Calculated properties

Cu₆PbSb (P4/mmm, #123) by MACE-MPA-0 (machine-learned potential) -> atomic volume 15.1 A^3/atom
CoCu4 (R-3m) by r2SCAN -> atomic volume 11.4 A^3/atom
Cu2ClI (P3m1) by SevenNet-0 (machine-learned potential) -> atomic volume 23.7 A^3/atom
MgCdS₂ (R-3m, #166) by r²SCAN+D3(BJ) -> atomic volume 18.7 A^3/atom
Sc2Al2As3N (I4/mmm) by r2SCAN -> atomic volume 17.5 A^3/atom
ZrS2 (P21/c) by PBEsol -> atomic volume 19.9 A^3/atom
Na₂PF (P-6m2, #187), at 5 GPa by PET-OMat-S (machine-learned potential) -> atomic volume 17.4 A^3/atom
TiSi₂C₂Sn (P3m1, #156) by rev-vdW-DF2 -> atomic volume 14.4 A^3/atom
Be₄TeSe₇ (F-43m, #216) by r2SCAN -> atomic volume 24.0 A^3/atom
Ge₂Si₃ (R-3m, #166), under biaxial strain of +3% in the (11-20) plane by GFN1-xTB (tight binding) -> atomic volume 23.8 A^3/atom
PdRuOs4 (Cmme) by PBE -> atomic volume 14.9 A^3/atom
Zn₃CdF₈ (Pm-3m, #221) by PET-MAD-S 1.6 (machine-learned potential) -> atomic volume 11.0 A^3/atom